First-principles data

vacant O site near the interface of the HfO2/SiO2 stack on the (001) face of Si, 2.8 Å into the amorphous HfO2 from interface 3, the second interface of SiO2 with HfO2, at a site bonded to 4 Hf / DFT-HSE06 (remark: one site in one model) / total spin magnetisation in charge state 0 0.00 Bohr magnetons / d(Hf–Hf), shortest across the vacancy in the 0 charge state 3.21 Å